First-principles data

compound; symmetry; system; theory; remark; surface energy [J/m2]
monoclinic lithium chromium oxide (Li₂CrO₃); Cc; (010) surface, thickness t = 8.4 Å; DFT (LDA); doubtful: it includes the strain energy of another functional's geometry; 1.58